Simulation summary

MACE-MPA-0 (machine-learned potential) predicts that AgAuTi₄ (P4/mmm) has a K0 of 128 GPa.
PET-OMat-S (machine-learned potential) predicts that WMoAl10 (P312) has a lowest optical phonon frequency at Γ (imaginary shown as negative) of 132.7 cm^-1.
Stillinger-Weber (force field) predicts that Zn₂Hg₄S₃Se₃ (P3m1) has a lowest optical phonon frequency at Γ (imaginary shown as negative) of 27.02 cm^-1.
HSE gives ordered Al₀.₂₅Ga₀.₇₅P (P3m1) (shear strain of +5.4% between the [0001] and [11̄00] directions) (remark: without LO-TO splitting) a maximum zone-center phonon frequency (no LO-TO splitting) of 453 cm^-1.